First-principles data

When La2ScFeO6 in No. 123 is calculated with HSE06 hybrid DFT, the net magnetic moment μ is 0.30 μ_B/atom. We ran DFT-LDA on Sb2RuCoO6 in No. 99 (under 1 GPa pressure) (remark: doubtful: it relaxed to a cell whose proportions differ from the given one's by over 8%) and found that its net magnetic moment μ is 0.00 μ_B/atom.